DFT results

Compound, Symmetry, System, Functional, Remark, Result
B19 VPt, -, "uniaxially strained by +4.5% along [001], zero transverse strain", LAK, -, DOS within ~0.2 eV of EF 1.092 states/eV per atom; Fermi-surface average of vF 3.034 10⁵ m/s; total energy per atom referenced to zero strain 30.55 meV per atom; applied uniaxial stress (σ > 0 for tension) 14.09 GPa
AgCuZn2, I-4m2, -, DFT-HSE06, -, DOS within ~0.2 eV of EF 0.208 states/eV per atom; Fermi-surface average of vF 13.68 10⁵ m/s
Zr2AlN, R-3m, at the lattice parameters of Ti2AlN, BLYP, -, DOS within ~0.2 eV of EF 0.312 states/eV per atom; Fermi-surface average of vF 5.068 10⁵ m/s
Zr4AgGa, I422, "uniaxially strained by -2.4% along [100], zero transverse strain", DFT-HSE06, -, DOS within ~0.2 eV of EF 0.759 states/eV per atom
nickel monoaluminide, P2_13, -, HISS, -, DOS within ~0.2 eV of EF 0.227 states/eV per atom
Ta8MnMo, P-1, at 2.5 GPa, optB88-vdW, -, DOS within ~0.2 eV of EF 0.912 states/eV per atom
PtPdSe4, C2/m, (100)-plane biaxial strain: -0.75%, HSE06+D3(BJ), -, DOS within ~0.2 eV of EF 0.216 states/eV per atom; total energy per atom referenced to zero strain 1.358 meV per atom; average of the two in-plane principal stresses (tension taken as positive) -1.576 GPa
Mg2AuSn, P4/mmm, -, vdW-DF3-opt2, doubtful, DOS within ~0.2 eV of EF 0.323 states/eV per atom